DFT results

| Formula | Case | Functional | Remark | C 1s binding energy (referenced to the vacuum level of the adsorbate-free surface, calibrated to one measured line) [eV] |
|---|---|---|---|---|
| (101) face of alpha-cristobalite SiO<sub>2</sub> with 2.4 O-bound trimethylsilyl groups and 2.4 OH groups per square nanometre | C atom (in CO2; bonded to 2 O, and to C of the surface) of reacted CO2 (turned into C2H3O2 (with CH3 from the slab, on Si)), areal coverage of 0.61 per square nanometer | PBEsol ΔSCF on r2SCAN+rVV10 geometries | its lab check passed, but had no case like this; one of several forms of this termination; other products may be lower; less sure, as electrons probably drifted into a level that the hole pulls down | 293.93 |